Computed values

| Crystal | System | Method | Remark | Result |
|---|---|---|---|---|
| thermal ALD of TiSi2 on Si-terminated C54-TiSi2(111) from Ti(N(CH3)2)2Cl2, then SiH4, then H2 | doses: 10 Pa for 2 s then 100 Pa for 10 s then 100 Pa for 10 s, with 5 s purges | a mean-field microkinetic model on RPBE//rev-vdW-DF2 (worse than guessing on published processes) | this model missed its lab check; growth from the precursor alone may be false; the model has no sink for the precursor's carbon, so any that stays limits growth; some by-products' volatility is assumed; saturation is unsure, as dense layers rebuild the surface; no growth of TiSi2; that may be false, as this functional puts deposition too far uphill | net Si growth per cycle (400 °C) 0.00 atoms/nm²; net Ti growth per cycle (400 °C) 0.00 atoms/nm² |
| thermal atomic layer deposition of WSi2 from WOCl4 followed by SiH2Cl2 on the Si-terminated (112) surface of tetragonal WSi2 | doses: 10 Pa for 2 s then 100 Pa for 10 s, with 5 s purges | a mean-field microkinetic model on r2SCAN+rVV10//rev-vdW-DF2 (worse than guessing on published processes) | this model missed its lab check; some by-products' volatility is assumed; saturation is unsure, as dense layers rebuild the surface; no growth of WSi2, with solid SiO2 favoured; that may be false, as this functional puts deposition too far uphill; not yet steady | net Si growth per cycle (200 °C) 0.00 atoms/nm²; net W growth per cycle (200 °C) 0.00 atoms/nm²; net Si growth per cycle (300 °C) -0.047 atoms/nm²; net W growth per cycle (300 °C) 0.00 atoms/nm²; net Si growth per cycle (400 °C) 0.034 atoms/nm²; net W growth per cycle (400 °C) 0.017 atoms/nm² |
| thermal ALD, film: TaSi2, starting surface: TaSi2(10-12), Si-terminated, pulse sequence: TaBr5, SiH3Cl | doses: 10 Pa for 2 s then 100 Pa for 10 s, with 5 s purges | a mean-field microkinetic model on optB88-vdW//rev-vdW-DF2 (worse than guessing on published processes) | this model missed its lab check; some by-products' volatility is assumed; saturation is unsure, as dense layers rebuild the surface; self-limited growth | net Si growth per cycle (300 °C) 1.3 atoms/nm²; net Ta growth per cycle (300 °C) 0.64 atoms/nm² |